## orthorhombic Si2N2O (Cmc2_1), defect pair of P on the Si site and F on the O site (P_Si–F_O), charge +1, spin 1/2, about C1 symmetry, nucleus: P with 3 N at 1.64 to 1.65 Å, part of the defect and with the most spin
r²SCAN on HSE06 geometries results
net spin on the atom (in its Voronoi cell): 0.527 electrons

## cubic Y2O3 (Ia-3), Fe on the Y site (Fe_Y), charge -2, spin 3/2, on the Y site with 6 O at a mean 2.28 Å, about C1 symmetry, nucleus: Fe with 3 O at 1.96 to 2.14 Å, part of the defect and with the most spin
PBEsol on HSE06 geometries results
net spin on the atom (in its Voronoi cell): 3.017 electrons

## monoclinic HfO2 (P21/c), Nb on Hf's site next to Sr on Hf's site, charge 0, spin 1/2, about C1 symmetry, nucleus: Hf with 7 O at 2.03 to 2.22 Å, 3.08 Å from the atom with the most spin
r²SCAN on HSE06 geometries results
remark: this charge is never the stable one
net spin on the atom (in its Voronoi cell): -0.004 electrons

## m-ZrO2, defect pair of Ta on the Zr site and La on the Zr site (Ta_Zr–La_Zr), charge +1, spin 1/2, about C1 symmetry, nucleus: Zr with 7 O at 2.03 to 2.27 Å, 2.27 Å from the atom with the most spin
DD-PBE0 on HSE06 geometries results
remark: a lower, rearranged state exists
net spin on the atom (in its Voronoi cell): -0.005 electrons

## ordered Hf0.5Zr0.5O2 (Pc), Ag on the Hf site (Ag_Hf), polar orthorhombic phase, Hf and Zr in alternate (001) planes, charge 0, spin 1/2, about C1 symmetry, nucleus: Zr with 7 O at 2.09 to 2.26 Å, 2.09 Å from the atom with the most spin
r²SCAN on HSE06 geometries results
net spin on the atom (in its Voronoi cell): -0.005 electrons

## wurtzite GaN (P63mc), Fe on Ga's site next to Si on Ga's site, charge +1, spin 5/2, about C1 symmetry, nucleus: Si with 4 N at 1.77 to 1.79 Å, part of the defect, 3.18 Å from the atom with the most spin
DD-PBE0 on HSE06 geometries results
net spin on the atom (in its Voronoi cell): 0.011 electrons

## alpha-Al2O3, Ni interstitial (Ni_i), charge +2, spin 1, about S6 symmetry, nucleus: Al with 6 O at 1.81 to 2.08 Å, 2.83 Å from the atom with the most spin, mean of 6 alike
HSE06 results
net spin on the atom (in its Voronoi cell): -0.001 electrons

## zincblende GaAs (F-43m), Pd on the Ga site (Pd_Ga), charge 0, spin 3/2, about Td symmetry, nucleus: Pd with 4 As at 2.45 to 2.46 Å, part of the defect and with the most spin
r²SCAN on HSE06 geometries results
remark: the ground state is unsure
net spin on the atom (in its Voronoi cell): 0.850 electrons

## beta-Si3N4 (P6_3/m), Pd on the Si site (Pd_Si), charge +1, spin 1/2, about Cs symmetry, nucleus: Pd with 4 N at 1.83 to 1.98 Å, part of the defect and with the most spin
DD-PBE0 on HSE06 geometries results
net spin on the atom (in its Voronoi cell): 0.338 electrons

## 4H-SiC (P63mc), Mg on Si's site next to P on C's site, 4H polytype, charge +2, spin 3/2, on the quasi-cubic site of C and the quasi-cubic site of Si, about C3v symmetry, nucleus: C with 4 Si at 1.85 to 1.89 Å, 2.97 Å from the atom with the most spin, mean of 6 alike
r²SCAN on HSE06 geometries results
net spin on the atom (in its Voronoi cell): 0.023 electrons

## 3C-GaP, Si on the P site (Si_P), charge 0, spin 1/2, about Cs symmetry, nucleus: Si with 4 Ga at 2.36 to 2.45 Å, part of the defect and with the most spin
DD-PBE0 on HSE06 geometries results
remark: probably depends on the cell's size; sensitive to the k-mesh
net spin on the atom (in its Voronoi cell): 0.173 electrons

## alpha-quartz GeO2 (P3121), F on O's site next to Y on Ge's site, charge +1, spin 1/2, about C1 symmetry, nucleus: Y with 5 O at 2.00 to 2.76 Å and 1 F at 2.19 Å, part of the defect, 2.63 Å from the atom with the most spin
HSE06 results
net spin on the atom (in its Voronoi cell): -0.005 electrons
net s spin on the atom (in its PAW sphere): -0.001 electrons
net p spin on the atom (in its PAW sphere): -0.002 electrons
net d spin on the atom (in its PAW sphere): -0.006 electrons

## zincblende InP (F-43m), Na on the In site (Na_In), charge -1, spin 1/2, about C3v symmetry, nucleus: In with 4 P at 2.55 to 2.56 Å, 4.52 Å from the atom with the most spin, mean of 3 alike
PBEsol on HSE06 geometries results
net spin on the atom (in its Voronoi cell): -0.001 electrons

## rutile TiO2, Y on the Ti site (Y_Ti), charge 0, spin 1/2, about C1 symmetry, nucleus: Y with 6 O at 2.15 to 2.20 Å, part of the defect, 3.52 Å from the atom with the most spin
r²SCAN on HSE06 geometries results
net spin on the atom (in its Voronoi cell): 0.000 electrons

## quartz (SiO2) (P3_221), defect pair of a Na interstitial and Ga on the Si site (Na_i–Ga_Si), charge +1, spin 1/2, about C1 symmetry, nucleus: Si with 4 O at 1.60 to 1.62 Å, 3.68 Å from the atom with the most spin
HSE06 results
remark: HSE06, which gave the structure, may spread the hole too far
net spin on the atom (in its Voronoi cell): 0.000 electrons
net p spin on the atom (in its PAW sphere): -0.001 electrons
net d spin on the atom (in its PAW sphere): 0.001 electrons

## α-Ge, vanadium interstitial, at the measured lattice, charge +1, spin 2, about Td symmetry, nucleus: V with 10 Ge at 2.57 to 2.87 Å, part of the defect and with the most spin
HSE06 results
remark: a mean over unlike nuclei or directions
net spin on the atom (in its Voronoi cell): 3.092 electrons
net s spin on the atom (in its PAW sphere): 0.024 electrons
net p spin on the atom (in its PAW sphere): 0.025 electrons
net d spin on the atom (in its PAW sphere): 2.768 electrons